Simulation summary

We ran r2SCAN ΔSCF on r2SCAN+rVV10 geometries on a C atom (in C2H6N; bonded to 3 H and N; one of 2 alike) of the adsorbed product of the step SiMe3* → SiMe2* + Me* (earlier: SiMe3(NMe2) dissociates at its bond to NMe2) on Rh(111) (clean surface) (adsorbed at an areal density of 1.01/nm²) (remark: not checked against measurements; the product may have lower forms) and found that its core-level C 1s binding-energy shift (relative to C bonded to 3 H and N in gaseous SiMe3(NMe2), after adding the adsorbate-free surface's work function) is -0.98 eV, its initial-state contribution to ΔE<sub>B</sub>(C 1s), referred to the vacuum level by adding the adsorbate-free slab's work function, relative to the C site with one N and 3 H neighbors in (CH3)3SiN(CH3)2(g) is 1.71 eV and its C 1s final-state shift relative to C bonded to 3 H and N in gas-phase DMATMS (vacuum-referenced by adding the adsorbate-free surface's work function) is -2.69 eV.

When a C atom (in a molecule with no bond to the surface; bonded to 3 H and N; one of 6 alike) of intact adsorbed HfCp(NMe2)3 on clean (100)-oriented MgO surface (adsorbed at an areal density of 0.71/nm²) is calculated with r2SCAN ΔSCF on r2SCAN+rVV10 geometries (remark: not checked against measurements), the ΔE<sub>B</sub>(C 1s) relative to C bound to one N and 3 H in gaseous (C5H5)Hf[N(CH3)2]3 is -0.29 eV, the initial-state C 1s CLS (ref.: C bonded to 3 H and N in gas-phase HfCp(NMe2)3) is 0.67 eV and the electronic relaxation component of the C 1s core-electron binding energy (CEBE) shift from C coordinated by 3 H and one N in gas-phase (C5H5)Hf[N(CH3)2]3 is -0.96 eV.

When the (C<sub>O</sub>–Hf<sub>Al</sub>) defect complex in alpha-aluminum(III) oxide (charge +1, atom: C with 1 O at 1.73 Å, 3 Al at 1.97 to 2.01 Å and 1 Hf at 2.17 Å, part of the defect) is calculated with HSE06 ΔSCF on r2SCAN geometries (remark: such values missed their lab check), the C 1s core-level binding energy shift relative to substitutional C on the Al site in charge state +1 is -8.65 eV.

When a C atom (in C8H20N2OTa; bonded to 3 H and C; C-C 1.52 Å; one of 2 alike) of the adsorbed product of the step O-Ta(NtBu)(NEt2)2* + H2O → O-Ta(NtBu)(NEt2)(OH)* + HNEt2 (earlier: Ta(NtBu)(NEt2)3 binds at O-H and loses NEt2 as HNEt2) on hydroxylated monoclinic HfO2(-111), with 2.3 terminal OH and 2.3 bridging OH per nm² (coverage 0.76 per nm²) is calculated with PBEsol ΔSCF on r2SCAN+rVV10 geometries (remark: not checked against measurements; the product may have lower forms), the core-level C 1s binding-energy shift (relative to C bonded to 3 H and C in gaseous Ta(NtBu)(NEt2)3, C-C 1.53 Å) is 0.48 eV.